{"formula": "CaAg₂Se₂ (11-20) surface", "sg": "P-3m1, #164", "case": "film 6.4 angstroms in thickness", "xc": "DFT-r2SCAN", "surface energy σ [J/m2]": 0.60}
{"formula": "SnSi₃C₂Ge₂ (110) surface", "sg": "Fmm2, #42", "case": "film 9.8 angstroms in thickness", "xc": "DFT-r2SCAN", "surface energy σ [J/m2]": 0.85}